{"formula": "MoS4Ta", "sg": "Pmma, No. 51", "case": "isolated sheet, 3-layer slab", "xc": "HSE06+D3(BJ)", "theoretical band gap [eV]": 0.0}
{"formula": "Ge6S3SeSn2Te4", "sg": "Pm, No. 6", "xc": "evGW0@r²SCAN", "remark": "doubtful: the k-points may have missed a band edge, or a crossing of bands", "theoretical band gap [eV]": 0.3}
{"formula": "ε-CW2", "case": "(11-20) surface, film 5.2 angstroms in thickness", "xc": "r2SCAN", "theoretical band gap [eV]": 0.0, "experiment": "bulk CW2 (hexagonal): band gap = 0 eV (a metal, no gap)"}
{"formula": "HfSeTi2", "sg": "Cmcm, No. 63", "case": "(010) surface, film 14.6 angstroms in thickness", "xc": "HSE06", "theoretical band gap [eV]": 0.0}
{"formula": "AlCuPtTi", "sg": "F-43m, No. 216", "case": "(110) surface, film 8.6 angstroms in thickness", "xc": "r2SCAN", "theoretical band gap [eV]": 0.0}
{"formula": "rhombohedral Ni3Se2", "sg": "R32", "case": "(0001) surface, 9.5 Å film", "xc": "LDA", "theoretical band gap [eV]": 0.0}
{"formula": "FLaO3Se", "sg": "P-1, No. 2", "case": "(100) surface, film 9.2 angstroms in thickness", "xc": "HSE06", "theoretical band gap [eV]": 5.9}
{"formula": "Cd2SSe", "sg": "I-42d, No. 122", "case": "(110) surface, film 8.4 angstroms in thickness", "xc": "r²SCAN+D4", "theoretical band gap [eV]": 1.9}
{"formula": "YIr3AlB", "sg": "P63/mmc", "xc": "HSE06", "theoretical band gap [eV]": 0.0}
{"formula": "Ta2Ru3IrAl2", "sg": "P4mm", "case": "(110) surface, 4.3 Å film", "xc": "HISS", "theoretical band gap [eV]": 0.0}
{"formula": "Bi2S2Se", "sg": "Immm, No. 71", "case": "(010) surface, film 8.3 angstroms in thickness", "xc": "N12-SX", "theoretical band gap [eV]": 1.4}
{"formula": "AlHf4N2Zn", "sg": "P-6m2, No. 187", "case": "(11-20) surface, film 4.8 angstroms in thickness", "xc": "HSE06", "theoretical band gap [eV]": 0.0}
{"formula": "CoFe4Ga", "sg": "Cm, No. 8", "xc": "r2SCAN", "theoretical band gap [eV]": 0.0}
{"formula": "CrLaS3", "sg": "Pnma, No. 62", "case": "(010) surface, film 7.5 angstroms in thickness", "xc": "HSE06", "theoretical band gap [eV]": 1.3}
{"formula": "Ca2InPd4Sn", "sg": "P-3m1, No. 164", "xc": "HSE06", "theoretical band gap [eV]": 0.0}
{"formula": "GaPd2Y", "sg": "Pnma, No. 62", "case": "(100) surface, film 10.9 angstroms in thickness", "xc": "WC", "theoretical band gap [eV]": 0.0}